Calculated properties

Q: What does r2SCAN give for ordered Al0.6In0.4N (Immm, orthorhombic)?
A: The enthalpy of formation is -0.61 eV atom⁻¹.

Task: estimate the optB88-vdW result for NiGa2 (P4/mmm).
Answer: enthalpy of formation -0.18 eV atom⁻¹

Task: estimate the r2SCAN result for Y3HfZn2Al6 (R3m, rhombohedral).
Answer: enthalpy of formation -0.50 eV atom⁻¹

Task: estimate the PET-OMat-S (machine-learned potential) result for Au4Ag2Li3 (C2/m, monoclinic).
Answer: enthalpy of formation -0.37 eV atom⁻¹

Task: estimate the r2SCAN-L result for LuAl2Ga6 (P6/mmm, hexagonal).
Answer: enthalpy of formation -0.02 eV atom⁻¹

Q: What does rMS-RPBEl give for Ti6MnCo (I4/mmm) (remark: doubtful: it includes the strain energy of another functional's geometry)?
A: The enthalpy of formation is -0.15 eV atom⁻¹.

Q: What does optB86b-vdW give for TiHg (P4/nmm, tetragonal) (remark: doubtful: it includes the strain energy of another functional's geometry)?
A: The enthalpy of formation is -0.03 eV atom⁻¹.

Task: estimate the LDA result for C18H10Cl2N2O4 (P2_1/c, monoclinic) (remark: doubtful: it includes the strain energy of another functional's geometry).
Answer: enthalpy of formation -0.20 eV atom⁻¹

Q: What does HSE06 give for Ta3Sb4 (I4/mmm, tetragonal) (remark: doubtful: it includes the strain energy of another functional's geometry)?
A: The enthalpy of formation is -0.06 eV atom⁻¹.

Q: What does HSE06 give for IrPd3 (Pm-3m, cubic)?
A: The enthalpy of formation is 0.14 eV atom⁻¹.

Task: estimate the PBEsol result for TiMoN2 (Pmm2, orthorhombic).
Answer: enthalpy of formation -1.30 eV atom⁻¹

Task: estimate the WC result for KAgC2N2 (R-3m, rhombohedral) (remark: doubtful: it includes the strain energy of another functional's geometry).
Answer: enthalpy of formation 0.06 eV atom⁻¹
When KAgC2N2 (P-31c) is measured, the formation enthalpy is -16.3 kJ/mol (298.15 K).